- oxidation of the Ge–Si bond in SiGe (modeled by the cluster Ge(OH)3-SiH3) by H2O2 combined with HCl in aqueous solution, stepwise oxidation by 1 molar preassociated etchant with 3 added explicit waters: LC-ωPBE-D3(BJ)/SMD//B3LYP-D4 (remark: this method missed its lab check; the change with temperature is unreliable; ωB97M-V's barriers for Ge and SiGe are far above those from measured etch rates) base-10 logarithm of the per-bond Eyring rate in s⁻¹ at 80 °C and a pre-associated etchant concentration of 1 mol L⁻¹ -3.4
- (0001)-oriented hexagonal La2O3 with a hydroxylated surface carrying 10.0 OH sites per nm², surface O atom (bonded to H and 2 La, and to Hf of the adsorbate; 0.1 Å above the adsorbate-free surface's top heavy atom) beside intact adsorbed HfCl4, adsorbed at a surface density of 0.83 × 10¹⁴ per cm²: r2SCAN on r2SCAN+rVV10 geometries (remark: one of several forms of this termination; the surface is metastable, as it has a lower form; a bond of the surface opens; a little less sure, as it converged slowly) Bader charge on O in the core-hole state, including the charge of the hole -0.85 e
- MoO2F2* dissociation to MoO2F* + F* on F/Mo(110) with an initial coverage of 10.7 F atoms/nm², slab area 1.12 × 10⁻¹⁴ cm² per cell: rev-vdW-DF2 (remark: the layer has a lower arrangement that the search missed; the saddle has no imaginary mode on a rigid slab; the layer rearranges into a higher form than its reference, and a lower one may exist; an earlier saddle may be higher) molybdenum-fluorine distance in the activated complex (bond being broken) 2.93 Å, net Bader charge of the adsorbate at the transition state -1.93 e, zero-point energy correction to the forward activation energy -0.01 eV
- amorphous In-Ga oxide (In:Ga = 2:1), O atom (bonded to 2 In and 1 Ga; 3.21 Å from the defect) at an O vacancy holding one H (charge -1; as H on metal; the missing O was bonded to 1 In and 2 Ga; nearest metals Ga at 1.7 Å, Ga at 1.9 Å, In at 1.9 Å, In at 3.2 Å and In at 3.3 Å): LAK on r2SCAN geometries (remark: such values missed their lab check; a learned potential made the glass; it may ionize in a larger cell; metals trap two of the electrons, and in HSE06 such forms are almost never as stable as charge +1) nuclear quadrupole coupling constant C_Q of ¹⁷O 4.45 MHz
- ZrSiO4 [I41/amd], vacancy of Zr, net spin 2 μB at charge +2 and 1 μB at charge +1: DFT-HSE06 ΔQ (+2/+1) 2.38 amu^½ Å, maximum ionic displacement between the +2 and +1 charge states 0.18 Å
- wurtzite ZnO [P63mc], substitutional Na on the Zn site neighboring the Li interstitial (Na_Zn–Li_i), charge 0, atom: Na with 4 O at 2.13 to 2.26 Å and 1 Li at 2.41 Å, part of the defect: r2SCAN ΔSCF (remark: such values missed their lab check, which had only other elements) Na 1s BE shift referenced to the sodium-on-zinc defect with charge -1 0.82 eV, Na 1s initial-state CLS vs. Na_Zn (q = -1) 0.88 eV, final-state relaxation contribution to the Na 1s BE shift (reference: Na on the Zn sublattice at charge -1) -0.06 eV
- Mo_Cu substitutional defect at the Σ5(210)[001] STGB in fcc Cu, uniaxial tensile strain along the GB normal at 0 K with fixed transverse dimensions, one molybdenum atom per 0.14 nm² of GB, bicrystal of 30 sites, 3.6 Å wide at its narrowest, 12 Å between GBs: DFT-r2SCAN average transverse stress at the maximum normal stress, tensile positive 14.8 GPa, shear component of the traction on the boundary plane at the maximum normal stress 0.0 GPa
- gas-phase reaction ScBr3 + CH3CH2OH → Sc(CH3CH2O)Br2 + HBr: ωB97M-V//ωB97X-D3(BJ) (remark: this method missed its lab check on transition metals' reaction enthalpies) enthalpy of reaction at 298 K 3.9 kJ/mol, Gibbs free energy of reaction at 100 °C and 1 bar 6.5 kJ/mol, Gibbs free energy of reaction at 200 °C and 1 bar 7.6 kJ/mol, Gibbs free energy of reaction at 300 °C and 1 bar 8.7 kJ/mol, Gibbs free energy of reaction at 400 °C and 1 bar 9.7 kJ/mol
- amorphous mixed oxide of indium, gallium and zinc in the atomic proportions 1:2:1, O atom (bonded to 3 Ga; 2.72 Å from the defect) at an O vacancy holding two H (charge 0; as two H on metals; the missing O was bonded to 2 Ga and 1 Zn; nearest metals Ga at 1.7 Å, Zn at 2.6 Å, Ga at 2.6 Å, Ga at 3.1 Å and Ga at 3.1 Å): DFT-r2SCAN (remark: such values missed their lab check; a learned potential made the glass; includes a lasting rearrangement of the glass) nuclear quadrupole coupling constant C_Q of ¹⁷O 5.76 MHz, quadrupolar asymmetry 0.16
- initially bare α-Al2O3(1-102), after replacing 0.8 O per nm² by S, periodic surface cell, 1.22 nm² in area: r2SCAN+rVV10 (remark: from a provisional projection) mean S-Al ICOHP for added sulfur bonded to 2 Al -5.97 eV, ICOBI_avg (S–Al) for added S with 2 S–Al bonds 0.77
- monoclinic HfO2 [P21/c], Si on Hf's site next to Y on Hf's site, in its lowest form at each charge: DFT-r2SCAN (remark: not checked against measurements) relaxation volume of the defect with charge -1, electron chemical potential at the VBM 11.3 Å^3, defect relaxation volume in charge state -1 at EF = E_CBM 10.4 Å^3, slope of defect formation energy vs. (001) biaxial tensile strain, charge state -1, Fermi level at VBM -19 meV/%, dE_f/dε (uniaxial stress ∥ [100], tensile ε > 0, q = -1, EF = E_VBM) -61 meV/%
- β-Si3N4 [P63/m], Al on Si's site next to B on Si's site, in its lowest form at each charge: DFT-HSE06 (remark: the pair may not be bound; not checked against measurements) double acceptor level (2−/−) above Ev 1.74 eV, d(ET − EV)/dp, -1/-2 level 1 meV/GPa, d[EC − ε(-1/-2)]/dP 13 meV/GPa
- amorphous mixed oxide of indium, gallium and zinc in the atomic proportions 1:1:2, O atom (bonded to 2 Ga and 1 Zn; 2.93 Å from the defect) at an O vacancy holding one H (charge +1; as H on metal; the missing O was bonded to 1 In, 1 Ga and 2 Zn; nearest metals Ga at 1.8 Å, Zn at 2.2 Å, In at 2.5 Å, Zn at 2.9 Å and Ga at 3.2 Å): DFT-r2SCAN (remark: such values missed their lab check; a learned potential made the glass) nuclear quadrupole coupling constant C_Q of ¹⁷O 5.22 MHz, quadrupolar asymmetry 0.49
- 4H-SiC, substitutional Ta on the Si site (Ta_Si), 4H polytype, charge 0, spin 1/2, on the quasi-cubic site of Si, about C1 symmetry, nucleus: Ta with 5 C at 2.02 to 2.92 Å, part of the defect and with the most spin: DFT-HSE06 (remark: transition-metal guests' couplings missed their lab check; not fully relaxed; much of the isotropic part may be the PAW potential's error; the PAW potential made test molecules' isotropic parts too large; the orbital term is left out, and may be large; the isotropic part lacks core polarization; in a test radical the isotropic part was over 25% off the all-electron value) ¹⁸¹Ta isotropic hyperfine constant a -221 MHz
- 2×1 Si(001) surface (clean except at the reaction site), band of the Sn-H stretch of SnH bonded to three Si (one mode per cell) at the reacting site before the step H* + H* → H2(g) (at the two atoms of one dimer (Si-H and Sn-H)), computational cell 2.4 nm² in area: r2SCAN+rVV10 (remark: not checked against measurements) IR intensity per cell from the dynamic dipole normal to the surface 39 km/mol
- rutile SnO2 [P42/mnm], substitutional Ta on the Sn site neighboring substitutional Zn on the Sn site (Ta_Sn–Zn_Sn), charge +1, spin 1, about C1 symmetry, nucleus: Zn with 4 O at 1.94 to 2.22 Å, part of the defect, 2.31 Å from the atom with the most spin: r2SCAN on HSE06 geometries zinc-67 nuclear quadrupole coupling constant (NQCC) 19.9 MHz, spin density integrated over the atom's Voronoi cell 0.006 electrons
- Si-site Cl at the coincidence heterointerface of CoSi2(111) (Si termination) with TaN(0001) (WC prototype, Ta termination), one impurity atom per 0.86 nm², near-coincidence match of 7:12 surface cells, in-plane rotation 10.9°, misfit accommodated by straining TaN -2.2% and -2.2%: DFT-r2SCAN (remark: not checked against measurements; an idealized interface, with no sites tried inside the TaN) energy change on moving the solute from a substitutional site in bulk CoSi2 to the most stable segregation site -1.12 eV
- Si–O bond cleavage in Si(OH)3-OH by H2O in the aqueous phase, 4 additional explicit water molecules, pure water, associative mechanism: ωB97M-V/SMD//B3LYP-D4 (remark: this method missed its lab check) ΔEel(separated reactants → product complex) -49.8 kJ/mol
- gas-phase insertion pathway from RuCl2(CO)3 + SiF2 to Ru(SiClF2)Cl(CO)3: PBE0-D3(BJ)//ωB97X-D3(BJ) (remark: the same calculation in ωB97M-V missed its lab check on transition metals' reaction enthalpies) enthalpy of reaction at 298 K -292.8 kJ/mol
- diffusion of the Si vacancy along the coincidence interface of tetragonal MoSi2(110) with N-terminated WC-type TaN(0001), matched at 4:9 surface cells, rotated by 0.1°, TaN strained by 2.8% and 2.5%: DFT-r2SCAN (remark: this method missed its lab check; an idealized interface) ΔE_seg (reference: same defect in bulk MoSi2, negative = segregation favored) -1.13 eV
- initially bare cubic TaN(100), after adsorbing 7.8 O per nm², reaction O(g) → O(surface), 0.77 nm² cell: r2SCAN+rVV10 (remark: not checked against measurements; a rebuilt layer, which a real surface needn't reach; r2SCAN+rVV10's magnetism here may be an artefact; the starting surface has a lower form) avg. reaction energy, zero to current coverage -7.24 eV
- CdTe (space group F-43m) doped with 4.5×10²⁰ cm⁻³ Na occupying 3.12% of the Cd sublattice, ordered neutral dopants, r2SCAN+rVV10 lattice parameters of the pristine host, spin-orbit coupling neglected: TASK on r2SCAN geometries (remark: the same calculation in HSE06 missed its lab check) shift of the absorption edge to higher energy 0.287 eV, hole Drude effective mass 0.662 m_0, unscreened plasma frequency 0.970 eV
- Ge(001)-2x1:H, reaction GeH3SiH3(g) + H* → SiH3* + GeH4(g) (exchange with a surface group; the molecule's Si atom gives one of its own H atoms to the leaving group, and takes the surface's) at a surface Ge atom, slab model with a 2.56 nm² lateral cell: HSE06-D3(BJ)//r2SCAN+rVV10 (remark: not checked against measurements) energy of adsorption before reaction, with negative values for bound states -0.56 eV, E(separated products) − E(separated reactants) -0.38 eV, product-complex energy relative to the separated reactants (products adsorbed, not yet desorbed) -0.66 eV, energy cost of desorbing the gaseous product from the surface 0.28 eV
- C [Fd-3m], Y on C's site, charge +2, spin 3/2, about C3v symmetry: PBEsol on HSE06 geometries (remark: such values missed their lab check; the ground state is unsure; not corrected for spin contamination) spin-spin dipolar zero-field splitting parameter D 1125 MHz, magnitude of the transverse zero-field splitting from dipolar spin-spin coupling alone 0.00 MHz
- cubic InP [F-43m], substitutional O on the P site neighboring antisite P on the In sublattice (O_P–P_In), charge +3, C3v symmetry, local vibrational mode: the 2nd highest of 5 found about its light atoms, 2-fold degenerate: HSE06 at r2SCAN's lattice harmonic mode frequency ω (64-site supercell, Brillouin zone sampled at one point) 431 1/cm
- isolated slab with 5 metal-atom layers built from bulk antipolar Pbca ZrO2 in the (211) orientation, orientation given for a 10.1 × 5.3 × 5.1 Å bulk cell, top and bottom each with 4 × (O exchanged for 2 F) per 91 Å²: LDA on r2SCAN+rVV10 geometries (remark: not checked against measurements) specific surface energy (mean of both faces, relative to the crystal and free HF and H2O at 0 K) -0.17 J m⁻², E − E_ref (ref.: bulk monoclinic P21/c with isolated HF and H2O at 0 K) -23.2 meV per cation, bulk energy of the parent phase with respect to monoclinic P21/c bulk 26.4 meV per cation, oxygen-to-fluorine substitution energy of the bare film per O replaced by 2 F (reactant HF, byproduct H2O, negative if favorable) -2.286 eV, size of the vacuum-level shift from one face to the other 0.00 eV
- orthorhombic antipolar HfO2 (space group No. 61, Pbca) containing cerium on 12.5% of its cation sites, in-plane cell vectors of the polar phase's (001) plane scaled by +2% biaxial strain, own orientation of lowest energy, one special quasi-random Hf28Ce4O64 cell: DFT-PBEsol (remark: not checked against measurements) energy referenced to the polar Pca21 film -12.4 meV per formula unit
- amorphous ternary oxide containing gallium and zinc in a mole ratio of 5 to 1, Ga atom (bonded to 4 O; 2.38 Å from the defect) at interstitial H (charge +1; as a hydroxyl; nearest metals Ga at 2.4 Å, Ga at 2.4 Å, Ga at 2.8 Å, Ga at 3.0 Å and Ga at 3.1 Å): DFT-r2SCAN (remark: such values missed their lab check; a learned potential made the glass; the sign means little, as η is near 1) ⁷¹Ga QCC (C_Q) -12.6 MHz, quadrupolar asymmetry 0.98
- HfO2 film on the GaN(0001) substrate, Ga atom (bonded to 4 N at 1.94 to 1.98 Å; 2.0 Å from the defect's centre; 1.6 Å into the GaN from the interface at the N face (000-1) of GaN) at an N dangling bond (backed by three Ga) (charge 0; spin moment 1 μB; 1.2 Å into the GaN from the interface at the N face (000-1) of GaN) in a stack: HSE06 ΔSCF (remark: atoms' shifts narrowly missed their lab check; one small model of the interface; the mean of any spin-split line) defect-induced shift in the Ga 2p binding energy of the same atom -0.09 eV
- alpha-AlF3 [R-3c], K interstitial (K_i): DD-RSH-CAM (remark: a lower state may be missing; the host's gap may be too wide; this method missed its lab check) donor level (0/+) above Ev 14.64 eV, donor level (0/+) below Ec 0.89 eV
- vacant oxygen site near the boundary between (001)-oriented SnO and its amorphous Al2O3 overlayer, 2.8 Å into the SnO from interface 2, at a site bonded to 4 Sn, Fermi level at the VBM of SnO, against O2 molecules: r2SCAN+rVV10 (remark: one site in one model; not checked against measurements) ΔEf, charge state +1 4.57 eV, ΔEf, charge state 0 4.38 eV
- gas-phase ion-pair formation e⁻ + Se(NEt2)(OH) → Se(OH)⁻ + NEt2⁺ (rearranged) + e⁻: CCSD(T)//ωB97X-D3(BJ) (remark: not checked against measurements) thermochemical reaction threshold ΔE(0 K) 5.65 eV